Simulation summary

DFT (r2SCAN) predicts that the ScNiZn(130) surface (space group Cmcm, no. 63) (spin polarization neglected) has a work function Φ of 3.75 eV. DFT (r2SCAN) gives the Sc3SiTe2(10-1) surface (space group C2/m, no. 12) a work function Φ of 3.67 eV. DFT (r2SCAN) predicts that the (211) surface of CuAl2S4 (space group Fd-3m) has a work function Φ of 5.80 eV. DFT (r2SCAN) predicts that the Ag2Au(015) surface (space group Immm, no. 71) has a work function Φ of 4.39 eV.